Computed values

crystal, symmetry, method, remark, result
Ba5SrTe6, C2/m, r2SCAN+SOC, -, intrinsic conductivity per unit relaxation time (σ/τ) at T = 900 K 0.00023 ×10¹⁸ per Ω m s
CNTi2, R-3m, r²SCAN, without LO-TO splitting, ω_max(Γ) 715 cm-1